First-principles data

Compound & Symmetry & Functional & net magnetic moment μ [μ_B/atom] \\
\hline
Sr$_3$BN$_3$ & P4/mmm & DFT (r2SCAN) & 0.00 \\